Calculated properties

With r2SCAN meta-GGA, we obtain for Ta segregant at the O-terminated Rh(111)/SiO2(0001) coincidence interface (SiO2 as α-quartz) (preferred site, area per solute 0.81 nm², surface cell ratio 13:4, relative rotation 13.9°, residual SiO2 strain -1.5% / -1.5%) (remark: an idealized interface, with no sites tried inside the SiO2) a distance between the tantalum solute and its closest rhodium neighbor of 2.34 angstrom, an atoms-in-molecules (AIM) charge of the Ta solute atom of 2.48 e and a volume of the Voronoi polyhedron around the Ta solute of 11.2 Å³.